At the SevenNet-0 (machine-learned potential) level, Mn_Fe in LaFeSi (space group P4/nmm, No. 129) (1 in 8) shows a ΔE_sub of 0.4 eV.